DFT results

Task: estimate the HSE06 result for Mg5STe4 (I-4).
Answer: formation energy per atom -1.1 eV/atom

Q: What does RPA@r2SCAN give for NbBSe (R-3m)?
A: The formation energy per atom is -0.9 eV/atom.

Task: estimate the vdW-DF2 result for YHTe₂ (P2₁/m).
Answer: formation energy per atom -0.8 eV/atom

Task: estimate the vdW-DF result for Ag₃VTe₄ (P4̄3m).
Answer: formation energy per atom -0.1 eV/atom

Q: What does r2SCAN give for KSe₈ (I4̄m2) (remark: doubtful: it relaxed to a cell whose proportions differ from the given one's by over 8%)?
A: The formation energy per atom is -0.1 eV/atom.

Task: estimate the PBEsol result for La₂AsTe (P4/mmm).
Answer: formation energy per atom -1.6 eV/atom

Task: estimate the HSE06 result for Li₂Cu (P4/mmm) (remark: doubtful: it includes the strain energy of another functional's geometry).
Answer: formation energy per atom 0.0 eV/atom

Task: estimate the r2SCAN result for ordered Zn₀.₇₅Cd₀.₂₅S₀.₂₅Te₀.₇₅ (Cm).
Answer: formation energy per atom -0.6 eV/atom

Task: estimate the r2SCAN result for Sr₂HgO₂Cl₂ (C2/m).
Answer: formation energy per atom -2.3 eV/atom

Q: What does PBEsol give for Y₂C (diyttrium carbide) (P3̄m1)?
A: The formation energy per atom is -0.3 eV/atom.

Task: estimate the r2SCAN+SOC result for AgCuIn₂Bi₂ (F222).
Answer: formation energy per atom 0.1 eV/atom

Task: estimate the LDA result for Hg₂GeTe₄ (I4̄) (remark: doubtful: it includes the strain energy of another functional's geometry).
Answer: formation energy per atom -0.1 eV/atom

Q: What does AM05 give for MoCu₃ (P6₃/mmc)?
A: The formation energy per atom is 0.4 eV/atom.

Q: What does PET-OMat-S (machine-learned potential) give for HfCuSn (F4̄3m)?
A: The formation energy per atom is -0.2 eV/atom.

Q: What does PBEsol give for SnGe₂ (P3̄m1)?
A: The formation energy per atom is 0.0 eV/atom.

Task: estimate the rev-vdW-DF2 result for AuPbAsO₄ (P1̄) (remark: doubtful: it includes the strain energy of another functional's geometry).
Answer: formation energy per atom -1.1 eV/atom

Task: estimate the PBEsol result for EuMoCoP₂ (I4̄m2).
Answer: formation energy per atom -0.9 eV/atom

Task: estimate the HSE06 result for ZnNiP (P4/nmm).
Answer: formation energy per atom -0.4 eV/atom

Task: estimate the r2SCAN result for C2GeSi2 (R-3m).
Answer: formation energy per atom 0.9 eV/atom

Task: estimate the PET-OMat-S (machine-learned potential) result for CsNaZn2P2 (P4mm).
Answer: formation energy per atom -0.4 eV/atom

Q: What does r2SCAN+D3(BJ) give for NaRa₂O₆Br (Fm3̄m)?
A: The formation energy per atom is -1.6 eV/atom.

Task: estimate the PBEsol result for YCuAs (P6₃/mmc).
Answer: formation energy per atom -0.9 eV/atom

Q: What does HSE06 give for Ba₂HfS₂Te₂ (I4/mmm) (remark: doubtful: it includes the strain energy of another functional's geometry)?
A: The formation energy per atom is -1.9 eV/atom.

Q: What does r2SCAN give for Sc₃Cu₂Sn₃ (P6̄2m)?
A: The formation energy per atom is -0.5 eV/atom.